CoNiMgCuSe4 (P2_1/m) by r2SCAN+rVV10 -> average volume per atom 17.6 Å3/atom
Fe2AlIrO6 (Pnnm) by r2SCAN -> shear modulus μ 78 GPa, Young modulus 207 GPa
Au5Pd3 (P-6m2) by the RPA on the bulk modulus (on r2SCAN's orbitals) -> RPA bulk modulus 174 GPa
elpasolite AlLiK2H6 by r2SCAN -> weight fraction released as H2 in the first step 3.13 %
NiCo4La (P-6m2) by r2SCAN -> magnetization M 1.09 Bohr magnetons per atom
Ba2Fe3IrAs4 (P2) by r2SCAN -> maximum atomic magnetic moment μ_max 2.89 Bohr magnetons, Js 0.12 T, spin polarization ratio at the Fermi energy (absolute value) 27 %, E(lowest non-FM order) − E(FM) -161.1 meV per magnetic atom
RhPdZn2 (P4/mmm), reaction: release_Zn by the RPA on a reaction (on r2SCAN's orbitals) -> ΔE_rxn (RPA) for loss of Zn(s) 0.99 eV per Zn atom
Sr2Nb2O5 (P-1) by r2SCAN -> average volume per atom 14.8 Å3/atom
MgZrN2 (Pmmn) by r2SCAN -> average volume per atom 11.4 Å3/atom
Sr2Cu3Co2N3 (P4/nmm) by r2SCAN -> average volume per atom 14.8 Å3/atom
nickel sulfate (Cmcm), (112) facet by r2SCAN+U -> surface energy σ 0.65 J m-2
NbLuO3 (P6_3/mcm) by r2SCAN -> magnetization M 0.00 Bohr magnetons per atom
BiGeNbSe6 (C2/c) by r2SCAN+rVV10 -> formation enthalpy -0.51 eV/atom
FeNbB (P-62m) by r2SCAN -> maximum atomic magnetic moment μ_max 1.82 Bohr magnetons, Js 0.13 T, spin polarization ratio at the Fermi energy (absolute value) 28 %, E(lowest non-FM order) − E(FM) -128 meV per magnetic atom
TaReOs (I4mm) by r2SCAN -> magnetization M 0.00 Bohr magnetons per atom
SnCuCa (P6_3/mmc) by r2SCAN -> volumetric mass density 5.46 g cm⁻³, signed distance to the hull of all other phases (positive above) 57 meV/atom, cohesion energy 3.52 eV/atom, DOS at EF 0.49 per eV per atom
Hf2SiO6 (P2/c) by r2SCAN -> theoretical direct band gap 5.34 eV
Li2YbMgS3 (Pnma), (100) surface by r2SCAN -> surface energy σ 0.32 J m-2
KTlBiF6 (P31c) by HSE06 -> theoretical direct band gap 4.09 eV, theoretical Eg^SOC 3.96 eV
BeAl2Ge2As4 (P3m1) by the learned potential PET-MAD, at its own relaxed structure and not DFT's -> MLIP-relaxed volume 20.24 Å3/atom, ML-potential energy of formation for structures optimised with the same potential -0.085 eV/atom, ML-potential decomposition energy (negative if stable, all structures relaxed with the same potential) 291 meV/atom
K5NaHg3PbSn2 (Amm2), (011) surface by r2SCAN+rVV10 -> surface energy σ 0.37 J m-2
Zn3PtO5 (Pmma) by r2SCAN -> formation enthalpy -1.31 eV/atom
MoB2O6 (C2) by r2SCAN -> average volume per atom 10.8 Å3/atom
praseodymium trihydride (Pnma) by r2SCAN -> shear modulus μ 37.6 GPa, Young modulus 96.4 GPa